DFT-HSE06 predicts that a complex of antisite As on the B sublattice and a B-site vacancy (As_{B}–V_{B}) in c-boron arsenide (most favourable atomic arrangement for each defect charge) (remark: not checked against measurements) has a P_min (q = 0), lowest principal value of the elastic dipole tensor P_ij (P > 0 for expansion) of 5.7 eV, an intermediate eigenvalue of the elastic dipole tensor in charge state 0 (positive for lattice expansion) of 10.8 eV and a largest principal value of the elastic dipole tensor in charge state 0 (positive for lattice expansion) of 18.2 eV.
r2SCAN ΔSCF on HSE06 geometries predicts that an O atom (bonded to 1 H at 0.98 Å and 2 Hf at 2.09 to 2.31 Å; bonded to the added H; 4.1 Å into the amorphous HfO2 from the interface) at an O vacancy with added 2 H (charge +4; 5.3 Å into the amorphous HfO2 from the interface) in a stack of amorphous HfO2 on amorphous InGaZnO4 (remark: atoms' shifts narrowly missed their lab check; one small model of the interface; includes a wider rearrangement of the stack; the passivant doesn't stay bonded at the defect) has an O 1s core-level shift relative to the same atom in the defect-free structure of 2.28 eV.
DFT-r2SCAN gives an O atom (bonded to 2 In and 2 Ga; 3.10 Å from the defect) at interstitial H (charge -1; as a hydroxyl; nearest metals Ga at 2.4 Å, Ga at 2.4 Å, Ga at 2.5 Å, In at 2.6 Å and Ga at 3.1 Å) in amorphous indium gallium oxide with an atomic In:Ga ratio of 1:2 (remark: not checked against measurements; a learned potential made the glass; metals trap two of the electrons, and in HSE06 such forms are almost never as stable as charge +1; includes a lasting rearrangement of the glass; without the cell's charged background, about 0.2 eV higher per unit of positive charge; with the core hole its sign may differ) an initial-state ΔBE(O 1s) vs. the O mean in the defect-free film of 0.17 eV and an initial-state O 1s core-level shift (CLS) from the same atom's binding energy in the pristine structure of -0.17 eV.
rev-vdW-DF2 gives the reaction 2 Co(iPr-amd)2(g) + 11 Al(CH3)3(g) + 19/2 H2(g) → Co2Al9(s) + 2 AlH2(iPr-amd)(g) + 6 CH3CHCH2(g) + 4 HCN(g) + 27 CH4(g) (iPr-amd: N,N'-diisopropylacetamidinate) (remark: this method missed its lab check, putting depositions too far uphill) a ΔE_rxn (electronic) of -14.04 eV, a Δ_rG at 200 °C, p_i = 1 bar for every gas of -21.96 eV, a Δ_rG at 300 °C, p_i = 1 bar for every gas of -23.73 eV and a Δ_rG at 400 °C, p_i = 1 bar for every gas of -25.40 eV.
PBEsol (partly with r2SCAN force constants) + T-matrix and Boltzmann transport predicts that Re on C's site in C in Fd-3m (charge +1, 2 unpaired electrons, no free-carrier scattering) (remark: the same calculation in r2SCAN missed its lab check on dopants that give free carriers; leaves out scattering by the defect's spin or reorientation; rough, as it's largely extrapolated to long waves; from a small supercell, whose images affect the defect strongly) has a κ_lat(300 K) at a defect concentration of 1×10²¹ cm⁻³ of 76.9 W/(m K).
r2SCAN+rVV10 gives tetragonal (P42/nmc) HfO₂ co-doped with 12.5 at.% Sc and 6.25 at.% W (cation basis) (zero stress, one Hf₂₆Sc₄W₂O₆₄ special quasirandom structure (SQS)) (remark: not checked against measurements; the tetragonal cell is distorted, and is tetragonal only on average; the atoms moved further after the cell was relaxed, which leaves some stress) a ⟨ε_∞⟩ of 4.84.
HSE06-D3(BJ)//r2SCAN+rVV10 gives the reaction O-BCl2* + H2O → O-BCl(OH)* + HCl (co-reactant's ligand exchange; following O-H* + BCl3 → O-BCl2* + HCl; the grafted B is bonded to one O and one OH of the surface) on amorphous InGaZnO4 with 6.9 OH per nm² (1.16 nm² cell) (remark: r2SCAN+rVV10 missed its lab check on barriers; one patch of a glass that a learned potential made; the barrier may be largely the molecule's release from another site; the saddle covers only part of the step; the saddle may be that of another motion; the starting surface has a lower form) an E_a,fwd, largest local-minimum-to-saddle rise of 0.59 eV and a transition-state energy relative to the separated reactants of -0.40 eV.
HSE06 ΔSCF on r2SCAN+rVV10 geometries predicts that a Cl atom (bonded to Zr of the surface; accepting an H bond from O) of intact adsorbed Si(nPr)Cl3 on hydroxylated monoclinic ZrO2(-111), with 4.5 bridging OH per nm² (coverage 0.75 per nm²) (remark: its lab check passed, but had no case like this; partly dissociated, with a bond stretched by over 18%; at best metastable, as a reacted form is lower; a bond of the surface opens) has an E_B(Cl 2p3/2) (adsorbate-free surface E_vac = 0, calibrated to one experimental line) of 203.17 eV.
r2SCAN+rVV10 predicts that an O vacancy near the interface of amorphous Al2O3 on SnO(001) (3.8 Å into the amorphous Al2O3 from interface 2, at a site bonded to 3 Al) (remark: one site in one model; shallow levels aren't counted) has a stable charge state q for E_F anywhere in the SnO band gap of 0.00 e.
r2SCAN+rVV10 on r2SCAN geometries gives a single interstitial Y atom in a-AlN (Fermi level at the middle of the band gap) (remark: not checked against measurements; a learned potential made the glass) an equilibrium charge state of 1 e.
DFT-HSE06 gives Rh incorporated on the Sn sublattice (Rh_{Sn}) in rutile tin dioxide in No. 136 (spin state with total moment 1 μB for defect charge 0 and 0 μB for defect charge -1) an acceptor ionization energy (0/1-) of 2.19 eV and an acceptor level (0/1-) below E_c of 0.67 eV.
HISS predicts that a near-interface H interstitial at coherently strained Al₀.₅Ga₀.₅N on GaN(0001) (0.1 Å into the Al0.5Ga0.5N from interface 2, the N face, (000-1), of GaN against Al0.5Ga0.5N, bonded to 1 Ga + 1 N at charge +1, bonded to 2 Al + 1 Ga at charge -1) (remark: one site in one model; shallow levels aren't counted) has a stable defect charge at E_F − E_V = 0, with E_V that of GaN of 1 e and a charge state with the lowest formation energy for E_F at the CBM of GaN of -1 e.
DFT-r2SCAN gives an O atom (bonded to 3 In; 3.13 Å from the defect) at an O vacancy with one H 3.1 Å away (charge -1; as H on metal; the missing O was bonded to 3 In; the metals nearest to the vacant site are In at 1.5 Å, In at 2.1 Å, In at 2.4 Å, Zn at 2.4 Å and In at 3.6 Å) in amorphous indium zinc oxide with an atomic In:Zn ratio of 2:1 (remark: not checked against measurements; a learned potential made the glass; it may ionize in a larger cell; metals trap two of the electrons, and in HSE06 such forms are almost never as stable as charge +1; includes a lasting rearrangement of the glass; without the cell's charged background, about 0.2 eV higher per unit of positive charge; with the core hole its sign may differ) an initial-state ΔBE(O 1s) vs. the O mean in the defect-free film of -0.03 eV and an initial-state O 1s core-level shift (CLS) from the same atom's binding energy in the pristine structure of 0.37 eV.
DFT-PBEsol predicts that the band of the Si-O stretch of OH bonded to Si (mixed with the wag of SiH2 bonded to N and O; the lower in wavenumber of 2 such; 2 modes per cell) at the reacting site after the step O-SiMe3* + SiH2(NEt2)2 → O-SiH2(NEt2)* + SiMe3(NEt2) (earlier: SiMe3(NMe2) binds at O-H and loses NMe2 as HNMe2) on α-cristobalite SiO₂(101) with a single-silanol density of 4.9 nm⁻² (in-plane cell area of 1.6 nm²) (remark: such values missed their lab check in r2SCAN+rVV10; the product may have lower forms) has an intensity-weighted average harmonic wavenumber of 890 1/cm.
r2SCAN with semicore states predicts that an In atom (bonded to 6 O at 2.07 to 2.48 Å) (the lower in coupling of 2 such) in amorphous oxide with a metal composition of In:Ga:Zn = 10:1:1 (quenched sample no. 6, free of defects) (remark: such values missed their lab check, which had only other elements; a learned potential made the glass) has a C_Q (e²qQ/h) of ¹¹⁵In of 179 MHz.
PBEsol on HSE06 geometries gives a complex of F incorporated on the O sublattice and N incorporated on the O sublattice (F_{O}–N_{O}) in HfZrO₄ (HZO) in No. 7 (polar orthorhombic phase, Hf and Zr in alternate (001) planes, charge +1, spin 1/2, on the O site with 1 Hf and 2 Zr at a mean 2.11 Å and the O site with 2 Hf and 1 Zr at a mean 2.11 Å, about C1 symmetry, nucleus: Hf with 1 N at 2.11 Å and 6 O at 2.12 to 2.23 Å, 2.11 Å from the atom with the most spin) (remark: this charge is never the stable one) a local spin population from Voronoi analysis of -0.001 electrons.
r2SCAN+rVV10 gives the reaction Ge-O + CH3OH → Ge-OCH3 + H-O of one molecule with one Ge-O bond in amorphous GeO2 (at one 1.76 Å bond picked as typical, with the attacked Ge bonded to 4 O, and the leaving O to 2 Ge at an angle of 116° to the bond, at the transition state) (remark: a learned potential made the glass; the highest of 2 saddles; a higher saddle may lie on the way) an imaginary frequency (rest of the glass fixed) of 1077 1/cm, a leaving-group distance d(Ge–O_lg) at the attacked Ge of 1.98 Å, a r(Ge_attacked–O_molecule) of 1.90 Å, a separation between the incoming molecule's O and the transferred H of 1.20 Å and a distance between the leaving O and the transferred H of 1.26 Å.
r2SCAN+rVV10//rev-vdW-DF2 gives CH₃CH(CH₃)OH(ads) → CH₃CH(CH₂)OH(ads) + H(ads) on Mo(110) at a Br precoverage of 5.3 nm⁻² (in-plane cell area 1.12 nm²) (remark: the same calculation in rev-vdW-DF2 missed its lab check on clean surfaces' barriers; the layer rearranges into a higher form than its reference, and a lower one may exist) an activation energy from the adsorbed reactant of 0.93 eV.
r2SCAN+rVV10 with HSE06 band edges gives Li incorporated on the Mo sublattice (Li_{Mo}) in 3R-molybdenum disulfide a highest stable defect charge state of 0.00 e.
LAK on r2SCAN geometries predicts that an O atom (bonded to 4 In; 3.35 Å from the defect) (the lower in coupling of 2 such) at an O vacancy with one H 3.7 Å away (charge -1; as H on metal; the missing O was bonded to 3 In; the metals nearest to the vacant site are In at 1.9 Å, In at 2.0 Å, In at 2.4 Å, In at 2.7 Å and Zn at 4.0 Å) in amorphous In-Zn oxide (In:Zn = 5:1) (remark: such values missed their lab check; a learned potential made the glass; the structure isn't a minimum in HSE06; it may ionize in a larger cell; metals trap two of the electrons, and in HSE06 such forms are almost never as stable as charge +1) has a ¹⁷O NMR quadrupolar coupling parameter C_Q of 1.25 MHz.
rev-vdW-DF2 gives Mo(CO)₆* → Mo(CO)₅* + CO* on tetragonal MoSi₂(112) (Si-terminated) with 4.8 I/nm² preadsorbed (in-plane cell area 1.65 nm²) a Mo-O separation at the saddle point for the dissociating bond of 2.92 Å, a magnitude of the imaginary vibrational wavenumber at the saddle point, slab kept rigid of 41 1/cm, a net Bader charge of the adsorbate at the transition state of -0.63 e and a zero-point energy correction to the forward activation energy of -0.03 eV.
ωB97M-V//ωB97X-D3(BJ) predicts that the gas-phase dissociative electron attachment e⁻ + TeCl(OSiMe3) → Te(OSiMe3)⁻ + Cl (remark: not checked against measurements) has an E_th (thermochemical, 0 K) of 0.69 eV.
rev-vdW-DF2 gives the TS geometry for migration of atomic fluorine into the IrSi(011) surface terminated by Si (cell axes b < a < c, 1.3 F per nm², between the most stable adsorption site and the most stable site within the top 2.15 Å) (remark: the saddle leads to a state with a displaced host atom) a height of the fluorine atom over the uppermost atoms of the pristine surface of -1.01 Å, a shortest d(F–Si) of 1.81 Å, a shortest d(F–Ir) of 2.15 Å and a Bader charge on F of -0.81 e.
DFT-HSE06 gives Os incorporated on the Ti sublattice (Os_{Ti}) in rutile titanium dioxide (spin state with total moment 1 μB for defect charge +3 and 2 μB for defect charge +2) (remark: depends on the cell's size; from an extrapolated curve; such barriers missed their lab check, and real ones can be far lower) a ΔE_b for electron capture, q = +3 (classical, from potential energy curves along the configuration coordinate) of 0.96 eV.
harmonic transition-state theory on optB88-vdW//rev-vdW-DF2 predicts that SiH(CH₃)₃(ads) → Si(CH₃)₃(ads) + H(ads) on Ru(0001) at a F precoverage of 11.8 nm⁻² (in-plane cell area 1.02 nm²) (remark: the same calculation in rev-vdW-DF2 missed its lab check on clean surfaces' barriers; the barrier may be too high, as the path starts above the reactants' lowest state; any barrier to entering the layer is left out; may be too fast, as any rise to the separated fragments isn't counted) has a base-10 logarithm of the reaction probability per incident gas molecule at 300 °C, if not blocked by the layer of -5.7.
optB88-vdW//rev-vdW-DF2 gives SiH₂I₂* → SiH₂I* + I* on Si-terminated C54-TiSi₂(111) with preadsorbed C₆H₆ at 1.7 nm⁻² (in-plane cell area 1.82 nm²) (remark: the same calculation in rev-vdW-DF2 missed its lab check on clean surfaces' barriers; the saddle has no imaginary mode on a rigid slab; the clean surface was searched harder than the layer; the clean surface's value is doubtful; the clean surface's cell may differ in width) a change in transition-state energy from the clean surface, with both energies relative to the gas of -1.17 eV.
DFT-PBEsol gives interstitial Zn in wurtzite BeO in P63mc (in the lowest form on its migration path) (remark: a rival form or path lies close; not checked against measurements) a P_min (q = 0), lowest principal value of the elastic dipole tensor P_ij (P > 0 for expansion) of 19.6 eV, an intermediate eigenvalue of the elastic dipole tensor in charge state 0 (positive for lattice expansion) of 24.7 eV and a largest principal value of the elastic dipole tensor in charge state 0 (positive for lattice expansion) of 40.5 eV.
rev-vdW-DF2//r2SCAN+rVV10 gives a neutral As atom on N's site in Ga-adatom-stabilized clean GaN(000-1)-(2×2) surface (A = 1.05 nm² per surface cell) (remark: r2SCAN+rVV10 missed its lab check) a ΔE_seg, 5th atomic layer → outermost-layer site bearing an adatom (< 0 if favourable) of -2.43 eV, a segregation energy E(threefold top-layer site) − E(atomic layer 5) of -2.28 eV and an energy change on moving the solute from the fifth to the third atomic layer (negative if favourable) of -1.61 eV.
optB88-vdW//rev-vdW-DF2 predicts that the reaction Al(N(CH3)2)2(Me-amd)* → Al(N(CH3)2)2* + Me-amd* on Al-terminated NiAl(100) (Me-amd: N,N'-dimethylacetamidinate) (remark: this method puts whole depositions too far uphill) has a ΔE_rxn (species adsorbed separately) of -0.25 eV.
r2SCAN with semicore states predicts that a Ga atom (bonded to 4 O at 1.82 to 1.90 Å) in amorphous oxide with a metal composition of In:Ga:Zn = 2:3:1 (quenched sample no. 5, free of defects) (remark: such values missed their lab check; a learned potential made the glass) has a C_Q(⁷¹Ga) of 17.6 MHz.
ωB97M-V//ωB97X-D3(BJ) predicts that the protonolysis reaction MoHCl₄(g) + H₂(g) → MoH₂Cl₃(g) + HCl(g) has an Eckart tunneling correction factor for the highest transition state at 100 °C of 1.5, an Eckart tunneling correction factor for the highest transition state at 200 °C of 1.3, an Eckart tunneling correction factor for the highest transition state at 300 °C of 1.2 and an Eckart tunneling correction factor for the highest transition state at 400 °C of 1.1.
DFT-r2SCAN predicts that a Zn atom (with a share of the trapped electrons; neighbours O at 1.95, 1.96 and 2.07 Å; nearest metal Zn at 2.45 Å; 1.98 Å from the defect) at an O vacancy holding one H (charge -1; as H on metal; the missing O was bonded to 1 Ga and 3 Zn; nearest metals Zn at 1.7 Å, Ga at 1.9 Å, Zn at 1.9 Å, Zn at 2.0 Å and Zn at 3.5 Å) in amorphous Ga-Zn oxide (Ga:Zn = 1:2) (remark: a learned potential made the glass; it may ionize in a larger cell; metals trap two of the electrons, and in HSE06 such forms are almost never as stable as charge +1) has an increase in s-electron count within the atomic sphere relative to the same atom without the defect of 0.08.